Calculated properties

DFT (r2SCAN) gives boron interstitial migration in NiSi (#62) (highest saddle point on the [100] migration path, B adjacent to 3 Si and 3 Ni) a shortest B-Si distance of 1.90 Å, a shortest B-Ni distance of 1.90 Å, a distance of B from the nearest ideal Si site of 1.42 Å and a length of B's hop of 2.14 Å. DFT (r2SCAN) predicts that B trapped at a vacancy of Si in TiSi2 (#70) (B adjacent to 3 Si and 3 Ti) has a shortest B-Si distance of 2.00 Å, a shortest B-Ti distance of 2.42 Å and a distance of B from the nearest ideal Si site (a vacated one) of 1.36 Å. PBE0-D3(BJ) predicts that gaseous [B(SiMe3)3]2 (remark: a species has a lower, rearranged form) has a shortest B-Si distance (centre to ligand) of 2.010 Å, a longest B-Si distance (centre to ligand) of 2.025 Å, an intrinsic atomic orbital charge on the central B of -0.65 e, a Bader charge on the central B of -1.72 e and a distance between the two central atoms of 4.518 Å.